DFT results

Q: What does r2SCAN molecular dynamics give for the recoil ejection of Al(OH) from the surface of (10-10) surface of AlN with one OH bonded to each surface Al and one H bonded to each surface N (T = 0 K, supercell area 0.93 nm², one trajectory following a 15.55 eV outward normal recoil of the whole Al(OH) species, with its Al atom 2.16 Å deeper than the topmost atom and 3 Al–N bonds to the surface)?
A: The kinetic energy of Al(OH) along the surface normal at t = 79.76 fs is 0.97 eV and the kinetic energy of Al(OH) along the surface normal at t = 104.53 fs is 0.94 eV.